DFT results

Within DFT-r2SCAN, the (10-11) surface of FePt4 [R-3m] (9.4 Å film) is found to have a magnetic moment of 0.79 μB/atom.
Within DFT (LDA), AgMo$_{5}$ [C2/m] (remark: doubtful: it includes the strain energy of another functional's geometry) is found to have an E$_{form}$ of 0.30 eV per atom.
Within DFT-PBEsol, the (110) surface of Nb2MnPd [P4/mmm] (4.1 Å film) is found to have a workfunction of 4.41 eV.
Within DFT-PBEsol, the (11-20) facet of Pb$_{4}$GeTe$_{5}$ [R-3m] (8.9 Å thick layer) is found to have a conduction band minimum below the vacuum level of 4.00 eV.